Simulation summary

Calculations on Tl8TeI3Cl3 [R-3m] with r²SCAN+rVV10 yield a formation energy of -0.79 eV per atom.

With r²SCAN+rVV10, we obtain for Rb2PbNpS4 [P2/m] a mean Bader basin volume (Rb) of 28.1 Å³, a mean Bader basin volume (Pb) of 25.0 Å³, a mean Bader basin volume (Np) of 19.8 Å³ and a mean Bader basin volume (S) of 32.3 Å³.

Calculations on Ti2AgAl [P4/mmm] with r²SCAN yield a mean interband ε2 from 800 to 2500 nm of 32.

With r²SCAN, we obtain for ZrPdAuZn [F-43m] an interband ε2 (3 eV) of 9.0 and an interband ε2 (5 eV) of 11.

Calculations on Sr2CaPd9 [R-3m] with r²SCAN yield a unscreened plasma energy of free electrons of 2.98 eV, a least unscreened plasma energy over polarisations of 2.29 eV, a lowest plasmon of 8.91 eV, a plasmonic quality −ε1/ε2 at 633 nm of 0.27, a sunlight absorbed by an opaque piece of 40 % and a daylight through a 10 nm film of 28 %.

With r²SCAN, we obtain for Sr2CaAu6 [P6/mmm] an elastic constant (C11) of 119 GPa, an elastic constant (C12) of 94.9 GPa, an elastic constant (C13) of 35.9 GPa, an elastic constant (C33) of 56.2 GPa and an elastic constant (C44) of 20.1 GPa.

Calculations on La2CoGaSn [P4/mmm] with r²SCAN yield a states at the Fermi level per eV per atom of its element (La 5d) of 0.48, a states at the Fermi level per eV per atom of its element (La 4f) of 0.068, a states at the Fermi level per eV per atom of its element (Co 3d) of 0.19, a states at the Fermi level per eV per atom of its element (Ga 4s) of 0.039, a states at the Fermi level per eV per atom of its element (Ga 4p) of 0.28 and a states at the Fermi level per eV per atom of its element (Sn 5s) of 0.020.

With r²SCAN, we obtain for NaCuS2 [Pnnm] a computed least direct gap of 1.27 eV.